Crystal	Symmetry	Case	Theory	Remark	Ionisation energy by HSE06 at the most stable face [eV]	Electron affinity by HSE06 [eV]	measured
CuGaSnS4	Imma	(110) surface	HSE06, as a correction to r²SCAN+rVV10	-	6.24	4.66	-
wurtz-stannite Cu2CdSiS4	-	(010)-oriented surface	HSE06, as a correction to r²SCAN+rVV10	-	5.90	3.40	-
8H-silicon carbide	P6_3mc, #186	(11-20)-oriented surface	HSE06, as a correction to r²SCAN+rVV10	-	6.51	3.86	SiC (6H, P63mc): electron affinity = 3.3 eV; SiC (cubic, F-43m): ionisation energy = 7 eV (photoemission threshold)
Cu2InAlTe4	I-4, #82	(110)-oriented surface	HSE06, as a correction to r²SCAN+rVV10	-	5.31	3.56	-
K2SrSnSe4	I-42m, #121	(110)-oriented surface	HSE06, as a correction to r²SCAN+rVV10	about 2.3 eV more on a face of like energy	4.30	1.43	-
scandium tellurate (Sc2TeO6)	P321, #150	(03-32)-oriented surface	HSE06, as a correction to r²SCAN+rVV10	about 0.4 eV more on a face of like energy	8.38	3.25	-
magnesium zirconate (MgZrO3)	R-3, #148	(0001)-oriented surface	HSE06, as a correction to r²SCAN+rVV10	about 1.3 eV more on a face of like energy	6.74	0.54	-
CuCdGaS3	Cm, #8	(010)-oriented surface	HSE06, as a correction to r²SCAN+rVV10	-	5.62	4.07	-
LiSbO2	C2/c, #15	(010)-oriented surface	HSE06, as a correction to r²SCAN+rVV10	-	5.59	2.70	-
PbGeS2	P2_1/m, #11	(001)-oriented surface	HSE06, as a correction to r²SCAN+rVV10	about 1.3 eV more on a face of like energy	4.25	2.74	-
YAl3N4	Cm, #8	(010)-oriented surface	HSE06, as a correction to r²SCAN+rVV10	-	4.47	0.75	-
Hg4BeSe5	I-4, #82	(100)-oriented surface	HSE06, as a correction to r²SCAN+rVV10	about 0.3 eV more on a face of like energy	5.53	4.84	-
digallium pentatelluride (Ga2Te5)	I4/m, #87	(110)-oriented surface	HSE06, as a correction to r²SCAN+rVV10	about 0.6 eV more on a face of like energy	5.35	3.84	-
CuCd2GaTe4	I-42m	(110) surface	HSE06, as a correction to r²SCAN+rVV10	-	5.41	3.90	-
Ba2PdO3	Immm, #71	(001)-oriented surface	HSE06, as a correction to r²SCAN+rVV10	-	3.25	1.57	-
Cd5OS4	I-4m2, #119	(100)-oriented surface	HSE06, as a correction to r²SCAN+rVV10	-	6.61	4.79	-
ZnInGaTe4	I-4	(100) surface	HSE06, as a correction to r²SCAN+rVV10	about 0.3 eV less on a face of like energy	5.91	4.15	-
Cs2SnSe3	C2/m, #12	(11-1)-oriented surface	HSE06, as a correction to r²SCAN+rVV10	about 0.8 eV more on a face of like energy	5.06	2.18	-
Ba3ZnO4	R-3c	(0001) surface	HSE06, as a correction to r²SCAN+rVV10	-	3.58	0.11	-
Ag2CdGeTe2Se2	C2	(100) surface	HSE06, as a correction to r²SCAN+rVV10	-	5.18	4.29	-
Sr3GeS4	R3m, #160	(11-20)-oriented surface	HSE06, as a correction to r²SCAN+rVV10	a learned potential puts a cut that couldn't be used 0.11 J/m² lower	3.32	1.41	-
silver indium telluride chalcopyrite	-	(110)-oriented surface	HSE06, as a correction to r²SCAN+rVV10	-	5.41	4.29	-
CdZn4O5	Cmc2_1, #36	(310)-oriented surface	HSE06, as a correction to r²SCAN+rVV10	-	6.77	4.63	-
TlSbO2	C2/c, #15	(010)-oriented surface	HSE06, as a correction to r²SCAN+rVV10	-	5.02	3.03	-
Ba3Er2O5I2	I4/mmm	(001) surface	HSE06, with the vacuum from r²SCAN	4f levels left out	7.14	2.12	-
ZnBeGe2N4	I-4, #82	(110)-oriented surface	HSE06, as a correction to r²SCAN+rVV10	from the mean of two faces 0.6 eV apart	6.79	2.93	-
CdBeS2	I-42d, #122	(110)-oriented surface	HSE06, as a correction to r²SCAN+rVV10	-	6.73	3.05	-
chalcopyrite CaGeN2	-	(110)-oriented surface	HSE06, as a correction to r²SCAN+rVV10	-	4.95	0.69	-
AgCdAlTe3	Cc, #9	(010)-oriented surface	HSE06, as a correction to r²SCAN+rVV10	-	5.48	3.65	-
CaSb2O4	C2/m, #12	(100)-oriented surface	HSE06, as a correction to r²SCAN+rVV10	-	5.55	1.88	-
chalcopyrite copper gallium telluride	-	(110)-oriented surface	HSE06, as a correction to r²SCAN	-	5.16	3.84	-
Cu4In3AlSe8	P1, #1	(001)-oriented surface	HSE06, as a correction to r²SCAN+rVV10	-	5.71	4.60	-